Li₁₀AuN₃ (P-6m2, hexagonal) | r²SCAN | conduction-band effective mass: 0.21 m_0
CsAgBe₂F₆ (C2/c, monoclinic) | r²SCAN | conduction-band effective mass: 0.82 m_0
ordered Na₂Se₀.₅S₀.₅ (P4/mmm, tetragonal) | r²SCAN | conduction-band effective mass: 0.30 m_0
Cs3PaPu3Se8 (R-3m) | r2SCAN+rVV10 | conduction-band effective mass: 44.00 m_0
NaZnCrO₄ (I-4, tetragonal) | r2SCAN+U | conduction-band effective mass: 5.10 m_0
scheelite LuVO₄ | r²SCAN | conduction-band effective mass: 2.50 m_0
Fr2Zn2Se3 (C2/m) | r2SCAN+rVV10 | conduction-band effective mass: 0.20 m_0
Au₃(AsF₆)₂F₆ (P2₁/c, monoclinic) | r2SCAN+rVV10 | conduction-band effective mass: 20.00 m_0
Zn3MnSe4 (P-43m) | r²SCAN | conduction-band effective mass: 0.18 m_0
BiTaO4 (C2/c) | r²SCAN | conduction-band effective mass: 1.70 m_0
Sr2NbO3N (Cmcm) | r²SCAN | conduction-band effective mass: 0.30 m_0
KMgAsO₄·6H₂O (Pmn2₁, orthorhombic) | r2SCAN+rVV10 | conduction-band effective mass: 0.52 m_0
SrAlSnH (P3m1, trigonal) | r²SCAN | conduction-band effective mass: 0.29 m_0
LaFeN₂ (P3₁21, trigonal) | r²SCAN | conduction-band effective mass: 3.00 m_0
Ba₂SmUO₆ (I4/m, tetragonal) | r2SCAN+U | conduction-band effective mass: 2.60 m_0
CsTl₂HCl₄ (Fmm2, orthorhombic) | r2SCAN+rVV10 | conduction-band effective mass: 0.40 m_0